First-principles data

At the DFT (LDA) level, the (110) surface of B2 HgLi (9.2 Å slab) shows a surface energy γ of 0.72 J m⁻².
At the PET-OMat-S (machine-learned potential) level, the (110) surface of chalcopyrite silver gallium sulfide in I-42d, no. 122 (6.0 Å slab) shows a surface energy γ of 0.35 J m⁻².
At the DFT-r2SCAN level, the (110) surface of zincblende aluminum phosphide (17.4 Å slab) (remark: doubtful: it includes the strain energy of another functional's geometry) shows a surface energy γ of 1.05 J m⁻².
According to DFT-PBE, the (110) surface of Sc3InN4 in P4/mmm (9.1 Å film) has a surface energy γ of 1.00 J m⁻².
According to DFT-PBEsol, the (11-20) surface of potassium platinum silicide (K2PtSi2) in P-3m1, no. 164 (5.7 Å slab) (remark: doubtful: it includes the strain energy of another functional's geometry) has a surface energy γ of 0.23 J m⁻².
According to DFT-PBEsol, the (010) surface of beta-NbNO (7.5 Å slab) has a surface energy γ of 2.93 J m⁻².
According to DFT-PBEsol, the (100) surface of vanadium niobium oxide (VNbO4) in I-4m2, no. 119 (7.7 Å slab) has a surface energy γ of 0.77 J m⁻².
At the DFT-PBE level, the (100) surface of MoPt2-type Ni2V (3.7 Å slab) (remark: doubtful: it includes the strain energy of another functional's geometry) shows a surface energy γ of 2.82 J m⁻².
At the DFT-PBEsol level, the (010) surface of Au3Ag in C2/m (7.2 Å film) shows a surface energy γ of 1.23 J m⁻².
According to MACE-MPA-0 (machine-learned potential), the (11-20) surface of LuRbOS in R3m, no. 160 (5.5 Å slab) has a surface energy γ of 0.50 J m⁻².
According to PET-OMat-S (machine-learned potential), the (11-20) surface of delafossite PdCoO2 in R-3m (7.0 Å film) has a surface energy γ of 1.25 J m⁻².
At the PET-OMat-S (machine-learned potential) level, the (100) surface of CoCu intermetallic in C2/m, no. 12 (12.3 Å slab) shows a surface energy γ of 1.63 J m⁻².
At the DFT-PBE level, the (001) surface of scheelite-type PbWO4 in I41/a (11.6 Å film) shows a surface energy γ of 0.25 J m⁻².
According to DFT-PBEsol, the (100) surface of titanium nickel silicide (TiNiSi2) in Pmn21, no. 31 (7.6 Å slab) has a surface energy γ of 1.63 J m⁻².
According to DFT-PBE, the (11-20) surface of TaNbC in P3m1 (7.8 Å film) has a surface energy γ of 3.21 J m⁻².
At the PET-OMAD-S (machine-learned potential) level, the (11-20) surface of Al2CS in R-3m, no. 166 (9.6 Å slab) shows a surface energy γ of 1.72 J m⁻².
At the DFT-PBE level, the (001) surface of tetragonal WSi2 in I4/mmm (11.8 Å film) shows a surface energy γ of 2.49 J m⁻².
According to vdW-DF-cx, the (11-20) surface of HfSiC2 in R3m, no. 160 (9.9 Å slab) (remark: doubtful: it includes the strain energy of another functional's geometry) has a surface energy γ of 1.67 J m⁻².
At the PET-OMAD-S (machine-learned potential) level, the (100) surface of Al2BP3 in I-4m2, no. 119 (7.2 Å slab) shows a surface energy γ of 1.01 J m⁻².
At the PET-OMAD-S (machine-learned potential) level, the (110) surface of zincblende indium phosphide (8.4 Å slab) shows a surface energy γ of 0.69 J m⁻². Experiment gives it a surface energy of 0.86 J/m² (single crystal, (110) face, indentation bend fracture).
According to SevenNet-l3i5 (machine-learned potential), the (010) surface of HfTiSi4 in Amm2 (7.2 Å film) has a surface energy γ of 2.00 J m⁻².
According to MACE-MPA-0 (machine-learned potential), the (11-20) surface of IrCu intermetallic in P-6m2, no. 187 (5.3 Å slab) has a surface energy γ of 2.12 J m⁻².
According to AM05, the (110) surface of L10 GaMn (9.6 Å slab) (remark: doubtful: it includes the strain energy of another functional's geometry) has a surface energy γ of 1.83 J m⁻².
According to DFT-PBEsol, the (100) surface of titanium tungsten telluride (TiWTe8) in P422, no. 89 (6.4 Å slab) has a surface energy γ of 0.19 J m⁻².